Simulation summary

[r²SCAN+U+rVV10] nickel dichloride (R-3m): net magnetic moment of the monolayer = 2 μB per formula unit, geometric thickness of one layer (without vdW radii) = 2.66 Å, single-layer strain on separation from the parent crystal = 0.0 %, repeat distance per layer in the bulk = 5.74 Å, min. interlayer contact length = 3.68 Å
[r2SCAN] InGaZnO4 (P2/m), Ga on Zn's site next to a vacancy of Zn, an ordered alloy: binding energy (energy cost of separating the pair) for (Ga_Zn–V_Zn)¹⁻ formed from Ga_Zn¹⁺ + V_Zn²⁻ = 0.89 eV
[HSE06] Ca₅Ge₃O₁₁ (0 0 1) (P-1), outermost layer half a plane of Ca, subsurface O, from the bulk band edges: ionization potential = 4.8 eV
[r2SCAN] CoNi₅ (1 0 0) (C2/m), outermost layer 2 Ni, subsurface CoNi: surface formation energy = 2.5 J/m^2
[r2SCAN] Y₃Ir₂PdIn₂Sn (1 3 1) (Amm2), outermost layer 2 Ir, subsurface 2 Y and, on the other side, outermost layer PdIn, subsurface Y: mean surface energy γ = 1.16 J/m^2, mean direction-averaged surface stress (tensile positive) = 1.3 N/m
[r²SCAN with HSE06 band edges] Bi4Ge3O12 (I-43d), O vacancy (remark: further charges may be stable): transition level ε(0/2+) measured from the VBM = 1.93 eV, transition level ε(0/2+) measured down from the CBM = 3.03 eV
[r2SCAN] V5Ge3 (I4/mcm), (100) surface, ending in V over Ge: Δz of surface V (positive away from the slab center) = -0.30 Å
[r²SCAN with HSE06 band edges] ZnGa₂GeN₄ (I-42m), Sb at the Ge position (Sb_Ge), chemical potential limit: equilibrium with host decomposition phases: formation energy (charge +1, Fermi level at VBM) = 0.48 eV, formation energy (charge 0, Fermi level at VBM) = 3.45 eV
[r²SCAN with HSE06 band edges] topaz-type Al₂GeO₄F₂, Cr at the Al position (Cr_Al) (remark: further charges may be stable): transition level ε(1+/2+) measured from the VBM = 0.16 eV, transition level ε(1+/2+) measured down from the CBM = 6.31 eV, transition level ε(0/1+) measured from the VBM = 1.64 eV, donor ionization energy (0/1+) = 4.83 eV, acceptor ionization energy (1−/0) = 6.37 eV, transition level ε(1−/0) measured down from the CBM = 0.10 eV
[r2SCAN] Ni₂FeO₄ (1 1 1) (Fd-3m), outermost layer half a plane of Ni, subsurface Fe: vacuum work function = 4.3 eV
[r²SCAN with HSE06 band edges] Ca₂Ge₃O₈ (C2/m), Co at the Ge position (Co_Ge), 2a site at (0, 0, 0): transition level ε(0/1+) measured from the VBM = 0.77 eV, donor ionization energy (0/1+) = 4.29 eV, acceptor ionization energy (1−/0) = 2.57 eV, transition level ε(1−/0) measured down from the CBM = 2.48 eV, transition level ε(2−/1−) measured from the VBM = 4.91 eV, transition level ε(2−/1−) measured down from the CBM = 0.15 eV
[r2SCAN] Mg5Pd6Si (Cmmm), (021) surface, ending in half a plane of Pd over Mg and, on the other side, ending in half a plane of Pd over Mg, Pd and Mg: mean surface energy γ = 1.34 J/m^2, mean direction-averaged surface stress (tensile positive) = 1.3 N/m
[HSE06] BaCu₂GeS₄ (P3₁21), Sb at the Ge position (Sb_Ge): transition level ε(0/1+) measured from the VBM = 1.29 eV, donor ionization energy (0/1+) = 1.10 eV, acceptor ionization energy (1−/0) = 1.54 eV, transition level ε(1−/0) measured down from the CBM = 0.85 eV
[r²SCAN+U] NiMn0.5Cu0.5F6 (R-3), random alloy: atomic volume = 11 Å^3/atom
[r²SCAN+rVV10] La6SiSe2S3 (C2/m), (001) surface, ending in La over Se and, on the other side, ending in S over La and Se: mean surface energy γ = 1.26 J/m^2, mean direction-averaged surface stress (tensile positive) = 0.3 N/m
[DD-RSH-CAM] La₂CuGaSe₅ (Cmc2₁), N at the Se position (N_Se), 4a site at (0, 0.29, 0.03) (remark: further charges may be stable): acceptor ionization energy (1−/0) = 0.81 eV, transition level ε(1−/0) measured down from the CBM = 0.79 eV